| crystal | case | functional | remark | result |
|---|---|---|---|---|
| an isolated pair of neutral W and Bi atoms | lowest electronic state found, classical scattering by the repulsive part of the potential, by centre-of-mass energy | scalar-relativistic ωB97M-V | not checked against measurements | MTCS at 100 eV 6.13 Å²; MTCS at 300 eV 3.98 Å²; MTCS at 1000 eV 2.33 Å²; MTCS at 3000 eV 1.35 Å² |
| AlMe2(OiPr) adsorbed on bare rutile TiO2(110) | coverage 0.87 × 10¹⁴ cm⁻², molecular state | r2SCAN+rVV10 | at best metastable, as a reacted form is lower in r2SCAN+rVV10 | shortest O-Ti bond length between adsorbate and surface 1.95 Å; shortest Al-O bond length between adsorbate and surface 1.84 Å; largest change in Al–O bond distance upon adsorption 0.215 Å; largest change in C–O bond distance upon adsorption 0.063 Å; largest change in Al–C bond distance upon adsorption 0.018 Å |
| Si dangling bond (backed by one Ge, one O and one Si) with Sb in place of the Si near the interface of HfO2/SiO2 on Si0.75Ge0.25(001) strained to Si | 0.6 Å into the Si0.75Ge0.25 from interface 1, its upper (001) face against SiO2 | HISS | one site in one model; shallow levels aren't counted | charge state stable throughout the band gap of Si0.75Ge0.25 0.00 e |
| subsurface interstitial H under the Si-terminated tetragonal WSi2(112) surface | 1.2 H atoms/nm², most stable site up to 2.15 Å deep | rev-vdW-DF2 | - | H local vibrational mode (LVM) frequency, lowest of three, host frozen 498 cm^-1; middle of the three vibrational frequencies of H (host atoms fixed) 1043 cm^-1; highest of the three vibrational frequencies of H (host atoms fixed) 1552 cm^-1 |
| m-phase Hf0.5Zr0.5O2 (P21/c) with a tin content of 12.5% of all cations | fully relaxed, single Hf14Zr14Sn4O64 SQS | r2SCAN+rVV10 | - | average Born effective charge of Sn 4.56 e; average Born effective charge of Hf 5.16 e; average Born effective charge of Zr 5.23 e; average Born effective charge of O -2.56 e |
| Σ13 (320)[001] symmetric tilt grain boundary in fluorite CoSi2 | - | LDA + Landauer transport | the same calculation in r2SCAN missed its lab check on pure metals' clean boundaries; a lower structure may exist; may depend on the cell's size; its magnetic state is unsure | specific resistance 2.06 fΩ m²; mean reflection coefficient for electrons 62.6 %; Landauer conductance per unit cross-sectional area 0.3033 ×10¹⁵ S/m² |
| a-Ga-Zn-O (cation ratio Ga:Zn = 5:1) | O atom (neighbours Ga at 1.90 Å (which has 3 O), Ga at 1.91 Å (4 O), Ga at 1.92 Å (4 O); 3.18 Å from the defect) at an O vacancy holding one H (charge 0; as H on metal; the missing O was bonded to 3 Ga; nearest metals Ga at 1.7 Å, Ga at 1.8 Å, Ga at 2.4 Å, Ga at 3.4 Å and Ga at 3.7 Å) | LAK on r2SCAN geometries | a learned potential made the glass; this form is never the stable one in HSE06 | integrated s spin density within the atom's PAW sphere 0.006 electrons; atomic p spin population (PAW sphere) 0.053 electrons |
| an O vacancy in amorphous InGaZnO4 | mean over O sites bonded to 1 In + 3 Zn | DFT (r2SCAN) | a learned potential made the glass; not checked against measurements | ΔE_site relative to the average oxygen site (charge +2) -0.15 eV |